Calculations on solid Cr(C2HF2N)(CO)5 (C2HF2N has SMILES [C-]#[N+]C(F)F) (molecular crystal, space group P-1, Z = 2 in the primitive cell) with PBE0-D4//rev-vdW-DF2 (remark: the same calculation in rev-vdW-DF2 missed its lab check on differences between like compounds; melting and decomposition are ignored; this method overstates metal-organics' vapor pressures, on average over tenfold; a very soft mode may overstate the entropy and pressure) yield a log10 of the -75 °C saturation vapor pressure in Pa of -2.6, a log10 of the -25 °C saturation vapor pressure in Pa of 1.9, a log10 of the 25 °C saturation vapor pressure in Pa of 4.7 and a temperature at which the vapour pressure of the solid reaches 1 Torr of 252 K. With r2SCAN-D4//rev-vdW-DF2, we obtain for solid C6H12BNO3 (SMILES C1C[N+]23CCO[B-]2(O1)OCC3) (molecular crystal, space group Pca21, 4 formula units per primitive cell) (remark: the same calculation in rev-vdW-DF2 missed its lab check on differences between like compounds; melting and decomposition are ignored; the molecule's bonding changes as it leaves the crystal) a log10 of the 25 °C saturation vapor pressure in Pa of -4.1, a log10 of the 150 °C saturation vapor pressure in Pa of 1.6, a log10 of the 200 °C saturation vapor pressure in Pa of 3.0, a log10 of the 250 °C saturation vapor pressure in Pa of 4.2 and a temperature at which the vapour pressure of the solid reaches 1 Torr of 440 K. With r2SCAN-D4//rev-vdW-DF2, we obtain for solid C12H24B2O4 (SMILES CC1(C)OB(B2OC(C)(C)C(C)(C)O2)OC1(C)C) (disordered molecular crystal modeled as ordered, space group P21/c, 2 formula units in the primitive cell) (remark: the same calculation in rev-vdW-DF2 missed its lab check on differences between like compounds; melting and decomposition are ignored; a very soft mode may overstate the entropy and pressure) a log10 of the 25 °C saturation vapor pressure in Pa of -0.1, a log10 of the 75 °C saturation vapor pressure in Pa of 2.3, a log10 of the 125 °C saturation vapor pressure in Pa of 4.0, a log10 of the 175 °C saturation vapor pressure in Pa of 5.3 and a temperature at which the vapour pressure of the solid reaches 1 Torr of 345 K. Calculations on solid Cr(tmeda)(BH4)2 (molecular crystal, space group C2/c, Z = 2 in the primitive cell) with rev-vdW-DF2 (remark: this method missed its lab check on differences between like compounds; melting and decomposition are ignored; this method overstates metal-organics' vapor pressures, on average over tenfold; this functional's sublimation energies depend on the pseudopotentials) yield a log10 of the 25 °C saturation vapor pressure in Pa of -10.2, a log10 of the 250 °C saturation vapor pressure in Pa of 0.9, a log10 of the 300 °C saturation vapor pressure in Pa of 2.2, a log10 of the 350 °C saturation vapor pressure in Pa of 3.2 and a temperature at which the vapour pressure of the solid reaches 1 Torr of 571 K.